DFT results

With r²SCAN, we obtain for amorphous Ni64Ir18P18 (remark: a learned potential made the glass) a Kubo-Greenwood resistivity at room temperature of 121 μΩ cm. Calculations on W₃₃Zr₆₇ glass with r²SCAN (remark: a learned potential made the glass; some cells are partly ordered) yield a Kubo-Greenwood resistivity at room temperature of 142 μΩ cm. With r²SCAN, we obtain for amorphous Ti70B30 (remark: a learned potential made the glass) a Kubo-Greenwood resistivity at room temperature of 214 μΩ cm. With r²SCAN, we obtain for amorphous Ni54Ta40P6 (remark: a learned potential made the glass; some cells are partly ordered) a Kubo-Greenwood resistivity at room temperature of 170 μΩ cm. Calculations on Ta₅₃Zr₄₇ glass with r²SCAN (remark: a learned potential made the glass; some cells are partly ordered) yield a Kubo-Greenwood resistivity at room temperature of 140 μΩ cm. With r²SCAN, we obtain for Ni₀.₅Ta₀.₂B₀.₃ glass (remark: a learned potential made the glass) a Kubo-Greenwood resistivity at room temperature of 188 μΩ cm. With r²SCAN, we obtain for Ni₀.₅W₀.₅ glass (remark: a learned potential made the glass) a Kubo-Greenwood resistivity at room temperature of 136 μΩ cm. With r²SCAN, we obtain for B₃₇W₆₃ glass (remark: a learned potential made the glass) a Kubo-Greenwood resistivity at room temperature of 168 μΩ cm. Calculations on amorphous Ni50W38B12 with r²SCAN (remark: a learned potential made the glass) yield a Kubo-Greenwood resistivity at room temperature of 145 μΩ cm. Calculations on Mo₅N₃₉W₅₆ glass with r²SCAN (remark: a learned potential made the glass) yield a Kubo-Greenwood resistivity at room temperature of 238 μΩ cm. With r²SCAN, we obtain for amorphous Mo57W43 (remark: a learned potential made the glass; some cells are partly ordered) a Kubo-Greenwood resistivity at room temperature of 114 μΩ cm. Calculations on Si₁₁Ti₃₃Zr₅₆ glass with r²SCAN (remark: a learned potential made the glass) yield a Kubo-Greenwood resistivity at room temperature of 172 μΩ cm. With r²SCAN, we obtain for B₇Ca₆₈P₅Zr₂₀ glass (remark: a learned potential made the glass; the alloy has partly unmixed) a Kubo-Greenwood resistivity at room temperature of 145 μΩ cm. Calculations on Ag₃Mg₇₀Zn₂₇ glass with r²SCAN (remark: a learned potential made the glass) yield a Kubo-Greenwood resistivity at room temperature of 48.7 μΩ cm. Calculations on Si₁₉Ti₁₁W₇₀ glass with r²SCAN (remark: a learned potential made the glass; some cells are partly ordered) yield a Kubo-Greenwood resistivity at room temperature of 176 μΩ cm. Calculations on Al₁₈Nb₆W₇₆ glass with r²SCAN (remark: a learned potential made the glass; some cells are partly ordered) yield a Kubo-Greenwood resistivity at room temperature of 164 μΩ cm. With r²SCAN, we obtain for amorphous Ni50W24Ir14B12 (remark: a learned potential made the glass) a Kubo-Greenwood resistivity at room temperature of 147 μΩ cm. With r²SCAN, we obtain for amorphous W50Ni25P25 (remark: a learned potential made the glass) a Kubo-Greenwood resistivity at room temperature of 180 μΩ cm. Calculations on Ni₂₅Ta₃₈Ti₃₇ glass with r²SCAN (remark: a learned potential made the glass) yield a Kubo-Greenwood resistivity at room temperature of 165 μΩ cm. Calculations on Ni₆₁Si₃₉ glass with r²SCAN (remark: a learned potential made the glass) yield a Kubo-Greenwood resistivity at room temperature of 185 μΩ cm. Calculations on Al₁₂P₁₇W₅₁Y₂₀ glass with r²SCAN (remark: a learned potential made the glass; the alloy has partly unmixed) yield a Kubo-Greenwood resistivity at room temperature of 236 μΩ cm.